Simulation summary

- amorphous indium-gallium oxide (1:2 In:Ga), O atom (bonded to 1 In and 2 Ga; 3.90 Å from the defect) at interstitial H (charge -1; as H on metal; nearest metals Ga at 1.6 Å, In at 2.5 Å, Ga at 2.7 Å, Ga at 2.8 Å and In at 3.5 Å): DFT (r2SCAN) (remark: not checked against measurements; a learned potential made the glass; usually not the lowest form at this charge; includes a lasting rearrangement of the glass; without the cell's charged background, about 0.2 eV higher per unit of positive charge; with the core hole its sign may differ) initial-state O 1s binding-energy shift (relative to its element's mean in the defect-free film) -0.13 eV, initial-state O 1s binding-energy shift (relative to the same atom without the defect) 0.00 eV
- (101) surface of α-cristobalite SiO<sub>2</sub> with 4.9 Q³ silanols/nm², band of the Si-O stretch of OH bonded to Si (mixed with the motion of the slab's own bonds; one mode per cell) at the reacting site after the step O-HfCl3* + H2 → O-HfHCl2* + HCl (earlier: HfCl4 binds at O-H and loses Cl as HCl), slab model with a cell area of 1.6 nm²: HSE06-D3(BJ) (remark: such values missed their lab check in r2SCAN+rVV10; the product may have lower forms) harmonic wavenumber 938 cm-1
- perovskite SrZrO3 with 1 Zn for Zr and 1 O vacancy in 8 formula units, lowest arrangement found, stress-free, space group P1: r2SCAN+rVV10 (remark: not checked against measurements) share of O in the valence band edge 0.75, share of Zn in the valence band edge 0.21, share of O in the conduction band edge 0.37, share of Sr in the conduction band edge 0.26, share of Zr in the conduction band edge 0.21, share of Zn in the conduction band edge 0.17
- an antiparallel bilayer of GaSe-type AlSe on GaSe midway between AbbA BaaB and AbbA CbbC stacking, sites lettered from the bottom, anions in capitals, strained to a common lattice: HSE06-D3(BJ) on r2SCAN+rVV10 geometries (remark: not checked against measurements; sensitive to the layer spacing, which this method didn't relax) energy relative to AbbA BaaB stacking 18.58 meV per unit cell